1. clean (111) facet of Cu, reaction HfCp(NMe2)3 → C11H22HfN3* + H* (by C-H scission; HfCp(NMe2)3 = (cyclopentadienyl)tris(dimethylamido)hafnium) at a full inhibitor layer of hexanethiol (bound by HexSH → C6H13S* + ½ H2; 6.1 per nm²), less one molecule per cell,, 1.48 nm² cell: r²SCAN+rVV10 (remark: not checked against measurements; a lower path may exist; a surface atom is drawn up, over an unknown barrier; from a constrained structure, not a true saddle) E$_{TS}$ relative to the separated reactants 3.80 eV, activation energy E$_{a}$ referenced to the adsorbed state 4.40 eV, TS energy on the inhibited surface relative to that on the uninhibited surface, each at its best site 4.44 eV
2. bare (001) face of TiSi$_{2}$ in the C54 structure (Strukturbericht notation), reaction C3H9Si* + H2 → C3H10Si + H* at a full inhibitor layer of (dimethylamino)trimethylsilane (bound by SiMe3(NMe2) → SiC3H9* + C2H6N*; 1.3 per nm²), 1.57 nm² cell: optB88-vdW//r²SCAN+rVV10 (remark: r2SCAN+rVV10 missed its lab check on layers' densities and losses; a higher saddle may lie on the way; the slab has a lower form) E$_{TS}$ relative to the separated reactants 0.33 eV
3. amorphous Si3N4 with 4.3 NH2 and 4.3 NH per nm², reaction Mo(CO)6 → Mo(CO)5* + CO at a full inhibitor layer of pivalic acid (bound by tBuCOOH + NH2* → C5H9O2* + NH3; 3.4 per nm²), less one molecule per cell,, 1.16 nm² cell: optB88-vdW//r²SCAN+rVV10 (remark: not checked against measurements; its edge-sharing tetrahedra may be unusually reactive; one patch of a glass that a learned potential made; the slab has a lower form) E$_{TS}$ relative to the separated reactants 0.95 eV, activation energy E$_{a}$ referenced to the adsorbed state 1.76 eV, TS energy on the inhibited surface relative to that on the uninhibited surface, each at its best site 0.52 eV, energy change of reaction from isolated reactants to adsorbed products 0.33 eV, reaction energy to the fully separated products, referenced to the separated reactants 0.34 eV
4. a-HfO$_{2}$ with a surface OH coverage of 6.7 per nm², reaction [C6H5N]H* + Hf(OtBu)4 → [C6H5N]Hf(OtBu)3* + tBuOH (Hf(OtBu)4 = tetrakis(tert-butoxo)hafnium) at a full inhibitor layer of aniline (bound by aniline + OH* → C6H6N* + H2O; 4.2 per nm²), 1.19 nm² cell: ωB97M-V//r²SCAN+rVV10 (remark: not checked against measurements; from a constrained structure, not a true saddle; one patch of a glass that a learned potential made; the products lie above the transition state) E$_{TS}$ relative to the separated reactants 1.40 eV
5. a-SiO$_{2}$ with a surface OH coverage of 4.1 per nm², reaction O-H* + HfCp(NMe2)3 → O-Hf(C5H5)(NMe2)2* + HNMe2 (HfCp(NMe2)3 = (cyclopentadienyl)tris(dimethylamido)hafnium) at a full inhibitor layer of trimethoxy(phenyl)silane (bound by SiPh(OMe)3 + H* → SiC8H11O2* + CH4O; 2.1 per nm²), less one molecule per cell,, 1.45 nm² cell: optB88-vdW//r²SCAN+rVV10 (remark: not checked against measurements; one patch of a glass that a learned potential made; the reference layer relaxed to a lower form; the slab has a lower form) E$_{TS}$ relative to the separated reactants -1.15 eV, activation energy E$_{a}$ referenced to the adsorbed state 0.31 eV, TS energy on the inhibited surface relative to that on the uninhibited surface, each at its best site 0.75 eV, energy change of reaction from isolated reactants to adsorbed products -1.93 eV, reaction energy to the fully separated products, referenced to the separated reactants -1.66 eV
6. clean (110) facet of Mo, reaction Mo(MeCp)(CO)2(NO) → O* + C8H7MoNO2* (Mo(MeCp)(CO)2(NO) = dicarbonyl(methylcyclopentadienyl)(nitrosyl)molybdenum) at a full inhibitor layer of acetylacetone (enol) (bound by Hacac → C5H7O2* + ½ H2; 3.3 per nm²), 1.54 nm² cell: optB88-vdW//r²SCAN+rVV10 (remark: not checked against measurements; a higher saddle may lie on the way; the inhibitors move aside, over an unknown barrier) E$_{TS}$ relative to the separated reactants 1.71 eV, activation energy E$_{a}$ referenced to the adsorbed state 2.48 eV, TS energy on the inhibited surface relative to that on the uninhibited surface, each at its best site 7.69 eV
7. clean (110) facet of W, reaction Hf(NEtMe)4 → C12H31HfN4* + H* (by C-H scission; Hf(NEtMe)4 = tetrakis(ethylmethylamido)hafnium) at a full inhibitor layer of acetic acid (bound by AcOH → C2H3O2* + ½ H2; 7.4 per nm²), 1.48 nm² cell: r²SCAN+rVV10 (remark: not checked against measurements; from a constrained structure, not a true saddle; the inhibitors move aside, over an unknown barrier) E$_{TS}$ relative to the separated reactants 3.03 eV, activation energy E$_{a}$ referenced to the adsorbed state 3.72 eV, TS energy on the inhibited surface relative to that on the uninhibited surface, each at its best site 6.44 eV
8. clean (0001) facet of Ru, reaction Ru(tmm)(CO)3 → C7H5O3Ru* + H* (by C-H scission; Ru(tmm)(CO)3 = tricarbonyl(trimethylenemethane)ruthenium) at a full inhibitor layer of butanal (bound by butanal → C4H7O* + ½ H2; 3.8 per nm²), less one molecule per cell,, 1.57 nm² cell: rev-vdW-DF2//r²SCAN+rVV10 (remark: not checked against measurements; an unconfirmed saddle; the inhibitors move aside, over an unknown barrier) E$_{TS}$ relative to the separated reactants 0.04 eV, activation energy E$_{a}$ referenced to the adsorbed state 0.39 eV, TS energy on the inhibited surface relative to that on the uninhibited surface, each at its best site 3.07 eV
9. amorphous SiN:H containing 20 at.% hydrogen (modeled as Si$_{44}$N$_{62}$H$_{26}$), reaction Si-H + HBr → Si-Br + H2 of one molecule with one Si-H bond, mean over 3 typical bonds: PBE0-D3(BJ) on r²SCAN+rVV10 geometries (remark: barely checked against measurements; the glass is a bond-switching model; probably about 0.2 eV too low, to judge by coupled cluster on molecules; many such bonds gave no path) saddle-point energy (isolated molecule + pristine glass taken as zero) 1.46 eV, ΔE‡ relative to the molecule's lowest minimum beside the bond 0.80 eV
10. amorphous InGaZnO4 with 6.9 OH per nm², reaction O-H* + Hf(NMe2)4 → O-Hf(NMe2)3* + HNMe2 (Hf(NMe2)4 = tetrakis(dimethylamido)hafnium) at a full inhibitor layer of (dimethylamino)trimethylsilane (bound by SiMe3(NMe2) + H* → SiC3H9* + C2H7N; 3.4 per nm²), 1.16 nm² cell: optB88-vdW//r²SCAN+rVV10 (remark: not checked against measurements; a surface atom is drawn up, over an unknown barrier; an unconfirmed saddle; one patch of a glass that a learned potential made; the slab has a lower form) E$_{TS}$ relative to the separated reactants 1.75 eV, activation energy E$_{a}$ referenced to the adsorbed state 2.62 eV, TS energy on the inhibited surface relative to that on the uninhibited surface, each at its best site 3.75 eV
11. a-Al$_{2}$O$_{3}$ with a surface OH coverage of 7.2 per nm², reaction Mo(CO)6 → Mo(CO)5* + CO at a full inhibitor layer of pyridine (bound by pyridine → pyridine*; 0.9 per nm²), 1.11 nm² cell: optB88-vdW//r²SCAN+rVV10 (remark: not checked against measurements; one patch of a glass that a learned potential made; the slab has a lower form) E$_{TS}$ relative to the separated reactants -0.03 eV, activation energy E$_{a}$ referenced to the adsorbed state 1.00 eV, energy change of reaction from isolated reactants to adsorbed products -0.59 eV, reaction energy to the fully separated products, referenced to the separated reactants -0.21 eV
12. glassy SiO_x at x = 1.75 (Si$_{40}$O$_{70}$ structural model), reaction Si-O + HF → Si-F + H-O of one molecule with one Si-O bond, at one 1.63 Å bond picked for a low product, with the attacked Si bonded to 4 O, and the leaving O to 2 Si at an angle of 139° to the bond: PBE0-D3(BJ) on r²SCAN+rVV10 geometries (remark: barely checked against measurements; the glass is a bond-switching model; probably about 0.2 eV too low, to judge by coupled cluster on molecules) saddle-point energy (isolated molecule + pristine glass taken as zero) 0.90 eV, ΔE‡ relative to the molecule's lowest minimum beside the bond 1.29 eV